DFT results

Hg3Te2S (P3m1); HSE06; computed bandgap energy: 0.00 eV
Ni3InSn2 (P6/mmm); PBEsol+DMFT at 600 K with a fixed double counting, paramagnetic; paramagnetic DMFT band gap: 0.0 eV; DMFT mass enhancement 1/Z: 1.25; Sommerfeld coefficient γ per formula unit from DMFT: 5.3 mJ/(mol K²); maximum DMFT instantaneous local moment √⟨m_z²⟩: 0.96 μB; maximum single-axis long-lived local moment of the paramagnetic phase from DMFT: 0.05 μB
Ruddlesden-Popper Ba₂ZrS₄; r2SCAN; bulk modulus K: 60 GPa
AgTaF6 (R-3), (2-1-16) surface; r²SCAN+rVV10 (remark: perhaps lowered by a distortion); surface energy: 0.28 J/m²
Mn7PdN2 (P4/mmm), (100) surface; r2SCAN; surface energy: 1.41 J/m²
Cr7Re6 (R-3m); PBEsol; average volume per atom: 12.7 A^3/atom
InGaSeS₂ (Cmc2₁); HSE06+D3; computed bandgap energy: 2.45 eV
Ag₃FeV₂O₈ (C2/c); r²SCAN+U; magnetization M: 0.00 μB/atom
Ba2SnSe3F2 (Pnma); HSE06; computed minimum vertical gap between the valence and conduction bands: 2.78 eV
RbCuO₂ (Cmcm); r2SCAN; heat of formation: -1.14 eV per atom
VNiAs (Pnma); r2SCAN; average volume per atom: 13.2 A^3/atom
GeMoO4 (I41md), (101) surface; r2SCAN; surface energy: 0.92 J/m²
elpasolite CLYB; r²SCAN+rVV10; calculated density: 4.24 g/cm³; E_compound − E_competing phases: -16 meV/atom; cohesive energy per atom: 3.74 eV per atom; vs observed: Cs2LiYBr6 (elpasolite, Fm-3m): density = 4.15 g/cm³ (single crystal, Ce-doped)
antiperovskite MgCo₃C; r2SCAN; shear modulus: 107 GPa; Young's modulus (Y): 268 GPa
aragonite-type lanthanum borate; r2SCAN; magnetization M: 0.00 μB/atom
strontium trisulfide (SrS₃) (Aea2); derived from DFT (r²SCAN); band gap of the r2SCAN starting point for G0W0: 1.38 eV
SiAs₄Se₈ (P-4), (001) facet; r²SCAN+rVV10; surface energy: 0.14 J/m²
Bi₂InSe₄I (C2/m); HSE06, with r²SCAN's spin-orbit correction; computed absorber band gap in the cell: 1.34 eV
Al₂GeTe (I-42d), (102) facet; r²SCAN+rVV10; surface energy: 0.83 J/m²
Cd₆MnO₈ (Fm-3m), (311) facet; r2SCAN (remark: may be polar); surface energy: 1.21 J/m²
V5S8 (C2/m); r2SCAN; bulk modulus K: 71 GPa
AlAsO3 (R-3); r2SCAN; calculated density: 3.81 g/cm³; E_compound − E_competing phases: -2 meV/atom; cohesive energy per atom: 5.29 eV per atom
Rb2Te5 (C2/m); AFQMC on cohesion (against r²SCAN+rVV10); cohesive energy correction ΔE_coh from AFQMC: -0.14 eV per atom
Fe₃Co₄Ga (P4/mmm); r²SCAN+DMFT at 600 K with a fixed double counting; minimum of the magnetic-ion character at the VBM and at the CBM (DMFT, 0 if gapless or if the gap is set by a wide band): 0.00 %; mean persistent Fe moment (DMFT): 2.46 μB